First-principles data

* Pt₇Pd₂ [P3̄1m]: optPBE-vdW average DOS within approximately ±0.2 eV of the Fermi level 1.872 states/eV per atom
* Pt₅Cu [P6̄m2]: WC average DOS within approximately ±0.2 eV of the Fermi level 1.321 states/eV per atom